First-principles data

Within one-shot HSE06 on r2SCAN+rVV10 orbitals and geometries, a (111) slab in vacuum with 5 cation layers cleaved from bulk cubic ZrO2 (space group P-43m) (O → NH substitution, 2 per 45 Å² on each side) (remark: not checked against measurements) is found to have a bulk energy of the parent phase with respect to monoclinic P21/c bulk of 126.6 meV per cation.

Within LAK on r2SCAN geometries, an In atom (neighbours O at 2.13, 2.14, 2.14, 2.15 and 2.38 Å; nearest metal In at 3.06 Å; 2.05 Å from the defect) at an O vacancy (charge +1; the missing O was bonded to 2 In and 2 Zn; nearest metals In at 1.7 Å, In at 2.1 Å, Zn at 2.4 Å, Zn at 2.7 Å and Zn at 2.9 Å) in amorphous In-Ga-Zn oxide (In:Ga:Zn = 5:1:6) (remark: a learned potential made the glass; it may ionize in a larger cell; this form is never the stable one in HSE06) is found to have a spin-up minus spin-down s-electron count in the atomic PAW sphere of 0.023 electrons, an on-site p spin magnetisation within the PAW radius of 0.022 electrons and a d contribution to the atomic spin moment inside the PAW sphere of 0.010 electrons.

rutile-structured TiO2 with 2 aluminum substituted for titanium and 1 missing oxygen atom per 16 formula units (most stable configuration found, (101)-oriented film pseudomorphic on RuO2, P1 symmetry) was studied in r2SCAN+rVV10 (remark: not checked against measurements; the rutile cell can't hold a distortion that may lower it; for one orientation of the dopants), where its fraction of O character at the top of the valence band equals 0.98, its proportion of the conduction band edge derived from titanium states equals 0.95 and its proportion of the conduction band edge derived from oxygen states equals 0.05.

Within rev-vdW-DF2, CH3CCHC(C)O adsorbed on Mo(321) (remark: this method missed its lab check) is found to have a ΔE_form with CH4, H2O and H2 gases as the energy reference of 3.09 eV.

Within rev-vdW-DF2, the reaction chain-C6* → 2 CCC* on Si-terminated CoSi2(111) (chain-C6: a chain of bare carbon atoms) (remark: not checked against measurements; the surface itself rearranges) is found to have a reaction energy for separately adsorbed reactants and products of 1.22 eV.

One HCl molecule in SiO2 (amorphous, densified) (min.-energy site, 1 cell, d(center–nearest atom) = 2.38 Å in pristine glass, min. contact d(H···O) = 1.89 Å) was studied in rev-vdW-DF2 on r2SCAN+rVV10 geometries (remark: not checked against measurements; the glass is a bond-switching model; for the intact gas, which may also react with the glass), where its binding energy of the dissolved species in the host (free gas as zero, negative if bound) equals 0.37 eV.

Within DFT-r2SCAN, O vacancy with added H near the amorphous Al2O3/amorphous InGaZnO4 interface (0.7 Å into the a-InGaZnO4 from interface 2) (remark: one site in one model; one charge is only metastable; the glass itself may hold the carrier; the passivant doesn't stay bonded at the defect; an unsure charge correction; the same calculation in HSE06 missed its lab check) is found to have a (+3/+1) charge transition level above the VBM of amorphous InGaZnO4 of 1.82 eV.

Ni8Bi8SI [P4] (at the r2SCAN equilibrium geometry) was studied in DFT-PBEsol, where its average carrier speed at the Fermi level equals 3.23 ×10⁵ m/s.

Within r2SCAN with HSE06 band edges, an interstitial Ta atom (Ta_i) in m-hafnium(IV) oxide (remark: a lower state may be missing; an unsure finite-size correction; such peaks were too low in GaN) is found to have a PL peak position for radiative hole capture by the +3 charge state of 1.93 eV.

the gas-phase dissociative ionization e⁻ + AlMe2(OAc) → AlMe(OAc) + CH3⁺ + 2 e⁻ was studied in B2GP-PLYP-D3(BJ)//ωB97X-D3(BJ) (remark: not checked against measurements), where its thermochemical threshold at 0 K equals 13.41 eV.

Within optB88-vdW//rev-vdW-DF2, NH3* + Br* → NH2* + HBr* on the Si-terminated C49-TiSi2(021) surface (lattice parameters a < c < b) (remark: not checked against measurements) is found to have a reaction energy for separately adsorbed reactants and products of 0.68 eV.

A H–Pt defect pair (H_i–Pt_Si) in elemental silicon (charge 0, spin 1/2, about Cs symmetry, nucleus: Si with 3 Si at 2.35 to 2.37 Å and 1 Pt at 2.38 Å, 2.38 Å from the atom with the most spin) was studied in DFT-HSE06, where its Voronoi spin population of the atom equals 0.015 electrons, its site-projected net spin of s character (PAW sphere) equals -0.002 electrons, its spin-up minus spin-down p occupation in the atom's PAW sphere equals -0.004 electrons and its integrated d spin density inside the atomic PAW sphere equals 0.005 electrons.

Within LAK, AlB2-type lutetium diboride (at the r2SCAN equilibrium geometry) is found to have a ρ₀λ product along a (constant mean free path approximation) of 10.7 ×10⁻¹⁶ Ω m², a ρ₀λ product along c (constant mean free path approximation) of 12.6 ×10⁻¹⁶ Ω m² and a resistivity-mean free path product ρλ in the constant-λ approximation (from the orientationally averaged conductivity) of 11.3 ×10⁻¹⁶ Ω m².

Within DFT-HSE06, an O–B defect pair (OC–BC) in 4H-carborundum [P6_3mc] (4H polytype, charge 0, spin 1/2, on the hexagonal site of C and the quasi-cubic site of C, about Cs symmetry, nucleus: B with 4 Si at 1.89 to 1.96 Å, part of the defect, 3.16 Å from the atom with the most spin) (remark: in a test radical the isotropic part was over 25% off the all-electron value) is found to have a smallest-magnitude principal value of the ¹¹B hyperfine tensor of 0.00 MHz, a ¹¹B principal hyperfine component A2 (intermediate in magnitude) of -1.90 MHz, a boron-11 HFC principal value (largest in magnitude) of -2.10 MHz and a core-polarization correction to the ¹¹B Fermi-contact hyperfine coupling of -0.17 MHz.

Within HSE06 ΔSCF on r2SCAN geometries, the metal atom (of those within 4 Å) whose 1s level changes most at an O vacancy (charge +2) in amorphous InGaZnO4 (cooled at 3 K/ps) (remark: not checked against measurements; a learned potential made the glass; without the cell's charged background, about 0.2 eV higher per unit of positive charge; some sites include a lasting rearrangement of the glass) is found to have a Zn 2p XPS binding-energy shift from the element's average in the defect-free film (lowest of 11 sites occupied by Zn) of 0.30 eV, a maximum ΔEB(Zn 2p) over 11 Zn-occupied sites, referenced to the mean for Zn in the defect-free film of 1.26 eV, a Zn 2p core-level shift (CLS) averaged over the 4 sites with 3 O as bonded neighbours and referenced to the mean Zn binding energy in the defect-free film of 1.07 eV and a Zn 2p core-level shift (CLS) averaged over the 7 sites with 4 O as bonded neighbours and referenced to the mean Zn binding energy in the defect-free film of 0.60 eV.

Within DFT-HSE06, interstitial O near the interface of amorphous HfO2 on amorphous In3GaZn2O8 (5.8 Å into the amorphous In3GaZn2O8 from interface 2, bonded to 1 O at charge +2, bonded to 1 Ga + 2 In + 1 Zn at charge -2, Fermi level at the VBM of amorphous In3GaZn2O8, against O2 molecules) (remark: one site in one model; the defect moves or rebonds away from this site; not converged with the cell's size; not checked against measurements) is found to have an E_f (q = +1) of 0.51 eV and an E_f (q = -2) of 4.43 eV.

rutile TiO2 codoped with 1 Al_Ti and 1 Ta_Ti per 8 f.u. (most stable configuration found, (101)-oriented film pseudomorphic on RuO2, P1 symmetry, axes of the ideal rutile cell) was studied in DFT (LDA) (remark: the same calculation in PBEsol on the r2SCAN+rVV10 structure missed its lab check; for one orientation of the dopants), where its ε∞,aa equals 6.76, its relative permittivity at optical frequencies for E ∥ b equals 6.55 and its ε∞ along c equals 7.56.

Within r2SCAN with HSE06 band edges, an interstitial Ta atom (Ta_i) in zinc-blende cadmium monosulfide (remark: a lower state may be missing; spin-orbit coupling matters here, and is left out; less sure for a partly filled d or f shell; an unsure finite-size correction; a charge may not be stable) is found to have a transition level (+4/+3) above Ev of 1.03 eV, a transition level (+4/+3) below Ec of 1.08 eV, a triple donor level (+3/+2) above Ev of 1.19 eV and a triple donor level (+3/+2) below Ec of 0.92 eV.

Within rev-vdW-DF2, an adlayer of TaCp on Al-terminated Al3Ta(110) (1.86 nm² cell) (remark: not checked against measurements; lies above a mixture of thinner and denser layers in rev-vdW-DF2; the program warned about an electronic state) is found to have a mean energy of formation per adsorbate from Ta(s), CH4(g) and H2(g) at 3.2 per nm² of 4.92 eV.

The initial uptake of dicarbonyl(cyclopentadienyl)(ethyl)ruthenium after the inhibitor (dimethylamino)trimethylsilane (100 Pa; a full layer wherever it stays) on clean Ru(0001) vs. methylated amorphous SiO2 as a proxy for SiOCH, with Si-CH3 and OH densities of 2.8 and 1.4 nm⁻² (P_prec = 10 Pa) was studied in transition-state theory on rev-vdW-DF2//r2SCAN+rVV10 (no better than guessing on published processes) (remark: this method missed its lab check on sticking probabilities; first steps on ideal surfaces, not a film's selectivity; one patch of a glass that a learned potential made; the slab may have a lower form; this approach missed its lab check on selectivity; uptake on Ru(0001) is rough), where its log10(R_Ru(0001)/R_SiOCH) for uptake at 150 °C equals 10.7, its log10(R_Ru(0001)/R_SiOCH) for uptake at 250 °C equals 8.2 and its log10(R_Ru(0001)/R_SiOCH) for uptake at 350 °C equals 6.8.

Within dielectric-dependent range-separated hybrid r2SCAN, substitutional defect Cu_S in an unsupported 2H-WS2 sheet one monolayer thick (remark: such values missed their lab check) is found to have a donor level (+1/0) above Ev of 1.10 eV, a donor level (+1/0) below Ec of 1.83 eV, a (+1/0) charge transition level relative to the vacuum level of -5.33 eV, an acceptor level (0/−1) above Ev of 2.19 eV, an acceptor level (0/−1) below Ec of 0.74 eV and a (0/-1) charge transition level relative to the vacuum level of -4.24 eV.

Within r2SCAN+rVV10 on rescaled rev-vdW-DF2 geometries, C absorbed interstitially just under the (100) surface of Ir (areal carbon concentration 1.7 nm⁻², lowest-energy configuration with the atom in the first 2.15 Å below the surface) (remark: the same calculation in rev-vdW-DF2 missed its lab check on pure metals; the real surface reconstructs, unlike this one) is found to have an energy of absorption of carbon with respect to gaseous CH4 minus 2 H2 (negative when exothermic) of 3.67 eV and an energy difference ΔE with respect to C at the surface adsorption site of 2.72 eV.

antipolar orthorhombic (Pbca) ZrO2 with La on 12.5% of the cation sites and compensating vacancies on 3.12% of the O sites, with the dopants clustered on neighbouring sites (fully relaxed Zr28La4O62 supercell) was studied in DFT-PBEsol (remark: not checked against measurements), where its shortest edge length of the pseudo-cubic unit cell equals 5.095 Å, its intermediate pseudocubic lattice parameter equals 5.174 Å and its longest cell edge in the pseudocubic setting equals 5.284 Å.

Within r2SCAN+rVV10, SiCl4 on the P-dimer-terminated InP(100)-(2×2) surface with one H on each dimer (intact molecule, surface coverage 0.72 nm^-2) (remark: at best metastable, as a reacted form is lower in r2SCAN+rVV10) is found to have a net Bader charge of the adsorbate of -0.03 e and a shift in the local vacuum level above the surface upon adsorption of -0.17 eV.

Within r2SCAN-D4/SMD//B3LYP-D4, the aqueous cleavage of the Si-Si bond of Si(SiH3)2(OH)-SiH3 (a cluster model of silicon) by HF2⁻ (4 further explicit waters, etchant at 1 mol/L, associative path) (remark: this method missed its lab check) is found to have a relative Gibbs energy of the pre-reactive complex (25 °C, separated reactants as zero) of 14.0 kJ/mol, a Gibbs free energy of the first transition state (Si-F bond formation and 2 H transfers) relative to the separated reactants at 25 °C of 48.4 kJ/mol, a G(first intermediate, adduct) − G(separated reactants) at 25 °C of 44.5 kJ/mol, a ΔG of the second intermediate vs. separated reactants (bond broken, new group bound to the center, 25 °C) of 68.4 kJ/mol, a ΔG(TS3, 2 H transfers) vs. separated reactants at 25 °C of 66.6 kJ/mol and a ΔG(separated reactants → product complex) at 25 °C of -74.9 kJ/mol.

Within ωB97M-V//ωB97X-D3(BJ), the gas-phase dissociation SnMe2(iPr)⁻ → SnMe(iPr) + CH3⁻ (remark: not checked against measurements) is found to have a dissociation energy (T = 0 K) of 3.33 eV.

Al(PH3)⁺ formation from gas-phase AlCl(PH3) (e⁻ + AlCl(PH3) → Al(PH3)⁺ + Cl + 2e⁻) was studied in CCSD(T)//ωB97X-D3(BJ) (remark: not checked against measurements), where its thermochemical threshold at 0 K equals 10.38 eV.

A vacancy–C defect pair (VAl–CAl) in alpha-aluminum(III) oxide [R-3c] (charge +2, spin 2, about C1 symmetry, nucleus: O with 4 Al at 1.87 to 1.99 Å, 6.24 Å from the atom with the most spin) was studied in DFT-HSE06 (remark: the ground state is unsure), where its smallest-magnitude principal value of the ¹⁷O hyperfine tensor equals -0.80 MHz, its oxygen-17 hyperfine interaction tensor eigenvalue with the middle absolute value equals -0.82 MHz, its largest-magnitude principal value of the ¹⁷O hyperfine tensor equals -18.4 MHz and its core-polarization contribution to the ¹⁷O isotropic hyperfine coupling constant equals 4.79 MHz.

Within transition-state theory on optB88-vdW//r2SCAN+rVV10, phenol adsorbed on a-Si3N4 surface bearing 4.3 NH2 groups and 4.3 NH groups per nm² (1.16 nm² supercell) (remark: not checked against measurements; one patch of a glass that a learned potential made; the slab has a lower form) is found to have an Arrhenius activation energy of molecular desorption at 250 °C of 1.07 eV, a log10 of the rate coefficient for molecular desorption in s⁻¹ at 150 °C of 5.0, a log10 of the rate coefficient for molecular desorption in s⁻¹ at 250 °C of 7.5, a log10 of the rate coefficient for molecular desorption in s⁻¹ at 350 °C of 9.1 and a log10 of the rate coefficient for molecular desorption in s⁻¹ at 450 °C of 10.3.

the As–Tc pair (neutral atoms, isolated) (most stable electronic state found within the spin-unrestricted approach) was studied in scalar-relativistic r2SCAN, where its ⟨S^2⟩ at 0.7 Å separation equals 0.00, its ⟨S^2⟩ at 0.8 Å separation equals 0.00, its ⟨S^2⟩ at 0.9 Å separation equals 0.00, its ⟨S^2⟩ at 1 Å separation equals 0.00, its ⟨S^2⟩ at 1.1 Å separation equals 0.00 and its ⟨S^2⟩ at 1.2 Å separation equals 0.26.

Within DFT-r2SCAN, a freestanding 2.35-nm-thick (10-10)-oriented thin film of elemental ruthenium [P6_3/mmc] (20 atomic layers thick, both Ru surface layers 0.78 Å above the subsurface layer as cut, current in the [1-210] direction at 300 K) (remark: not checked against measurements; magnetic here, unlike the bulk, perhaps spuriously; functionals differ widely on its moments) is found to have a ballistic conductance per unit width for a Fermi level shift of -0.2 eV of 38.2 G₀/nm, a ballistic conductance per unit width for a Fermi level shift of -0.1 eV of 37.6 G₀/nm, a ballistic conductance per unit width for a Fermi level shift of +0.1 eV of 37.1 G₀/nm and a ballistic conductance per unit width for a Fermi level shift of +0.2 eV of 38.5 G₀/nm.

Within PW6B95-D3(BJ)//ωB97X-D3(BJ), the gas-phase ScCl3···AlH(CH3)2 adduct formed prior to ligand exchange to ScHCl2 and Al(CH3)2Cl (singlet state) (remark: not checked against measurements) is found to have a 298 K enthalpy referenced to the isolated reactants of -140.8 kJ/mol.